Computed values

According to r2SCAN meta-GGA, SrLi4O (Pmmm) has a density of 1.78 g/cm^3, a crystal binding energy relative to isolated atoms of 2.74 eV atom⁻¹ and a density of states at the Fermi energy of 0.334 per eV per atom.